Calculated properties

We ran r2SCAN on a Ga atom (neighbours O at 1.88, 1.90 and 1.92 Å; H at 1.58 Å; nearest metal In at 3.05 Å; 1.58 Å from the defect) at an O vacancy holding one H (charge +1; as H on metal; the missing O was bonded to 2 Ga and 1 Zn; nearest metals Ga at 1.8 Å, Ga at 2.1 Å, Zn at 2.7 Å, In at 3.6 Å and In at 3.9 Å) in InGaZnO4 (amorphous, low density, 5.24 g/cm³) (remark: not checked against measurements; a learned potential made the glass; without the cell's charged background, about 0.2 eV higher per unit of positive charge; with the core hole its sign may differ) and found that its initial-state Ga 1s core-level binding energy shift relative to the Ga average in the defect-free film is 0.81 eV and its Ga 1s BE shift (initial state only, same atom, defective minus pristine) is 0.35 eV.